Calculated properties

Calculations on Fr2TcBr6 (francium technetium bromide) (space group No. 225) with r²SCAN+rVV10 yield a Tc 4d orbital occupancy per atom of 5.3, a centre of gravity of the occupied Tc 4d states with respect to the top of the valence band of -2.51 eV, a Br 4p orbital occupancy per atom of 5.4 and a centre of gravity of the occupied Br 4p states with respect to the top of the valence band of -1.46 eV. Calculations on LiBr7 (lithium bromide) (space group No. 2) with r²SCAN+rVV10 yield an EFG tensor eigenvalue Vzz for Li of -0.107 ×10²¹ V/m², a ηQ(Li) of 0.32, an unsigned quadrupole coupling constant (QCC) of Li of 0.103 MHz and a highest Li NQR frequency of 0.053 MHz. Calculations on AgSeBr4 (space group No. 15) with r²SCAN+rVV10 yield a DOS at the Fermi level of 0.28 per eV per atom. Calculations on La2Si4CN6 (space group Pnma) with DFT-r2SCAN yield a density of states effective mass for electrons of 1.8 m₀, a Nc at 300 K of 6.2e+19 cm⁻³, a spacing of the two lowest CBs of 0.00 eV, a hole eff. mass of 1.9 m₀, a hole DOS mass mdh of 2.0 m₀ and a NV (300 K) of 7.1e+19 cm⁻³. With DFT-r2SCAN, we obtain for BaInF5 (barium indium fluoride) (space group No. 71) a bulk modulus divided by modulus of rigidity of 3.18, a longitudinal acoustic velocity of 4.46 km s⁻¹, a transverse elastic wave velocity vt of 2.10 km s⁻¹, an average sound velocity of 2.36 km s⁻¹, a Debye temperature of 259 K and a κ_min of 0.65 W/(m·K). With r²SCAN+rVV10, we obtain for Tl5Ag3(P2S6)2 (space group No. 15) an electron effective mass of 1.10 m₀. With r²SCAN+U, we obtain for MnTiO3 (manganese titanium oxide) (space group No. 2) a density of states effective mass for electrons of 7.8 m₀, a Nc at 300 K of 5.4e+20 cm⁻³, an E(next same-spin CB) − E(lowest CB) of 0.00 eV, a hole eff. mass of 4.4 m₀, a hole DOS mass mdh of 7.9 m₀ and a NV (300 K) of 5.5e+20 cm⁻³. With DFT-r2SCAN, we obtain for BiAl2S4 (bismuth aluminum sulfide) (space group No. 126) a band gap pressure coefficient of -1.9 meV/GPa, a calculated ∂Eg/∂(ln V) of 0.04 eV, a calculated derivative of the smallest direct gap with respect to ln V of -0.14 eV and a B of 23.6 GPa. Calculations on K2PaNp2Se6 (potassium protactinium neptunium selenide) (space group No. 12) with r²SCAN+rVV10 yield an electron effective mass of 2.70 m₀. Calculations on BaSrYSbO6 (space group No. 216) with DFT-r2SCAN yield a Sb 5p orbital occupancy per atom of 1.1, a centre of gravity of the occupied Sb 5p states with respect to the top of the valence band of -4.08 eV, an O 2p orbital occupancy per atom of 5.1 and a centre of gravity of the occupied O 2p states with respect to the top of the valence band of -1.75 eV. With r²SCAN+SOC, we obtain for Mg2Co2Si (magnesium cobalt silicide) (space group No. 127) a magnetic anisotropy constant K of 0.089 MJ/m³ and an E_MCA of 0.020 meV per magnetic atom. With DFT-r2SCAN, we obtain for RbH2BrF8 (space group No. 12) a F 2p orbital occupancy per atom of 5.5 and a centre of gravity of the occupied F 2p states with respect to the top of the valence band of -2.84 eV. With r²SCAN+rVV10 shifted to the HSE06 gap, we obtain for C14H11KO4 (space group No. 15) a static refractive index n(0) of 1.76, a high-frequency relative permittivity of 3.09, a real part of the complex refractive index at 589 nm of 1.80, a long-wavelength Δn of 0.342, a Δn at 589 nm of 0.385 and a reciprocal dispersive power of 23. With r²SCAN+rVV10, we obtain for C5H6O4S3 (space group C2/c) a ⟨q_Bader⟩(C) of 0.49 e, a ⟨q_Bader⟩(H) of 0.30 e, a ⟨q_Bader⟩(O) of -1.25 e and a ⟨q_Bader⟩(S) of 0.24 e. With DFT-r2SCAN, we obtain for the Sr-Cu-Zn compound Sr5Cu2Zn5 (space group No. 12) a spectral reflectance R(λ) at 450 nm of 54 %, a spectral reflectance R(λ) at 550 nm of 65 %, a spectral reflectance R(λ) at 633 nm of 70 % and a spectral reflectance R(λ) at 650 nm of 71 %. Calculations on Ti4HgGaN2 (titanium mercury gallium nitride) (space group No. 187) with DFT-r2SCAN yield a spectral reflectance R(λ) at 450 nm of 49 %, a spectral reflectance R(λ) at 550 nm of 53 %, a spectral reflectance R(λ) at 633 nm of 54 % and a spectral reflectance R(λ) at 650 nm of 55 %.